DFT results

With hybrid DFT (HSE06), we obtain for CuCo2O3 [P3m1] a calculated minimum direct energy gap of 2.52 eV and a ρ of 6.06 g cm⁻³.
With DFT (r2SCAN), we obtain for Cr3O7Sr4 [Immm] a ρ of 5.22 g cm⁻³ and an energy of cohesion of 5.28 eV/atom.
With DFT (r2SCAN), we obtain for Mg3Mn2Co2H12 [Pm] (remark: the magnetic order is undecided) a total magnetic moment per atom of 0.48 μB/atom.
Calculations on CrTiNb2O8 [Imm2] with r2SCAN+rVV10 yield a heat of formation of -2.93 eV/atom.
With r2SCAN+U, we obtain for Li3O5V2 [C2/m] a maximum magnetic moment on an individual atom of 1.44 μB, a spontaneous magnetization of 0.00 T and a magnetic energy difference ΔE = E_other − E_FM (lowest-energy other order) of -21 meV per magnetic atom.
With DFT (r2SCAN), we obtain for Nd8Pt9Sb7 [F-43m] a ρ of 10.31 g cm⁻³, an energy above the lowest-energy combination of other phases of 72 meV per atom and a DOS at the Fermi level of 0.23 per eV per atom.
Calculations on NbVF6 [R-3] with r2SCAN+rVV10 yield a ρ of 4.01 g cm⁻³, an energy above the lowest-energy combination of other phases of 14 meV per atom and an energy of cohesion of 5.34 eV/atom.
With hybrid DFT (HSE06), we obtain for CoSbSe [Pmn21] a calculated minimum direct energy gap of 0.73 eV.